Computed values

compound & space group & case & method & remark & isotropic hyperfine coupling constant of ⁶⁷Zn [MHz] & ⁶⁷Zn anisotropic hyperfine constant b (A∥ = a + 2b) [MHz] \\
\hline
wurtzite ZnO & P63mc & Pb on Zn's site, charge +1, spin 1/2, about C3v symmetry, nucleus: Zn with 4 O at 1.94 to 2.00 Å, 3.34 Å from the atom with the most spin, mean of 6 alike & PBEsol on HSE06 geometries & the isotropic part lacks core polarization & -1.60 & 0.30 \\